Simulation summary

At the DFT-r2SCAN level, CsLiCoF₄ (F4̄3m) shows a maximum on-site magnetic moment of 2.47 μ_B, a magnetization of 0.23 T and an E(lowest non-FM order) − E(FM) of 0.0 meV per magnetic atom.

At the DFT-r2SCAN level, Cs₃Au₃As₂ (Cmce) shows a magnetic moment of 0.00 μ_B/atom.

At the DFT-PBE level, CaReMnB6 (Imm2) shows a G of 147 GPa and a Young's modulus E of 358 GPa.

According to DFT-r2SCAN, NaVO2F2 (P21) has a magnetic moment of 0.00 μ_B/atom.

According to r2SCAN+rVV10, AgHgSBr (Pmma) has an atomic volume of 26.4 Å³ per atom.

According to DFT-r2SCAN, Ni₅Be₅P (R3m) has a calculated VBM–CBM gap of 0.00 eV.

At the DFT-r2SCAN level, Rb3NaRu2O8 (P-3m1) shows a formation energy per atom of -1.47 eV per atom.

At the DFT-PBE level, LiNb₂O₄ (Pnnm) shows a magnetic moment of 0.00 μ_B/atom.

At the r2SCAN+rVV10 level, K₂Ni₄GeP₃ (Pm) shows a formation energy per atom of -0.50 eV per atom.

At the DFT-PBE level, Pt₅GaSb₂ (Pbam) (spin-unpolarized) shows an atomic volume of 18.2 Å³ per atom.

According to DFT-r2SCAN, BaSrThO₄ (Cmc2₁) has a formation energy per atom of -3.34 eV per atom.

According to DFT-r2SCAN, Ba₂PmBiO₆ (C2/m) has a formation energy per atom of -2.62 eV per atom.